First-principles data

- monoclinic ordered CuTlS₀.₅Te₁.₅ (C2): r2SCAN meta-GGA formation energy -0.20 eV per atom
- tetragonal K₂ZnO₂ (I4/mmm): HSE06 hybrid DFT formation energy -1.31 eV per atom
- tetragonal LaZnSn₂ (P4/nmm): DFT (PBEsol) formation energy -0.56 eV per atom
- orthorhombic Hf₂Pd₃Pt₃ (Fmmm): r2SCAN meta-GGA formation energy -1.04 eV per atom
- tetragonal Pd₄Au₃Al (I4/mmm): DFT (PBEsol) formation energy -0.37 eV per atom
- rhombohedral Ta₂Fe₃Mn (R-3m): r2SCAN+rVV10 formation energy -0.11 eV per atom
- Zr6AgIn (Pm-3): r2SCAN meta-GGA formation energy -0.17 eV per atom
- tetragonal LaRh₂PtB (P4/mmm): DFT (PBEsol) formation energy -0.74 eV per atom
- rhombohedral MgLa₂TiO₆ (R-3): HSE06 hybrid DFT (remark: doubtful: it includes the strain energy of another functional's geometry) formation energy -3.39 eV per atom
- hexagonal La₂AuSi₃ (P-6m2): DFT (PBEsol) formation energy -0.82 eV per atom
- trigonal Al₆As₅Sb (P3m1): DFT (PBEsol) formation energy -0.36 eV per atom
- Pd2Tl3 (P-3m1): RPA@r2SCAN formation energy -0.18 eV per atom
- TiTaNb2N4 (P4mm): PET-OMat-S (machine-learned potential) formation energy -1.16 eV per atom
- tetragonal LaCuAgGe₂ (I-4m2): PET-OMat-S (machine-learned potential) formation energy -0.50 eV per atom
- monoclinic Ge₄Sn₃C (Pm): DFT (PBEsol) formation energy 0.34 eV per atom
- rhombohedral BaRh₂Sn (R-3m): r2SCAN meta-GGA formation energy -0.49 eV per atom